| Compound | Symmetry | System | Theory | Remark | Largest ²⁹Si chemical shielding anisotropy (CSA) span [ppm] |
|---|---|---|---|---|---|
| Al$_4$C$_4$Si | P6$_3$mc, No. 186 | element: Si | DFT-PBEsol | with PBEsol standing in | 3 |